1. atomic N adsorbed on Ge(100)-(2×1), with one H on each dimer atom, coverage 0.78 per nm²: r2SCAN+rVV10 (remark: at best metastable, as a reacted form is lower in r2SCAN+rVV10; a bond of the surface opens) deformation energy of the surface 1.09 eV, interaction energy of the deformed adsorbate and surface -4.35 eV, nonlocal dispersion term of the adsorption energy -0.07 eV, zero-point energy change on adsorption 0.07 eV, highest harmonic wavenumber of the adsorbate 834 cm-1